Calculated properties

According to SCAN, Fr2PdPtH4 (Amm2) (remark: doubtful: it includes the strain energy of another functional's geometry) has an alloy formation enthalpy from the Cmcm parent compounds FrPdH<sub>2</sub> and FrPtH<sub>2</sub> of -34.62 meV atom⁻¹.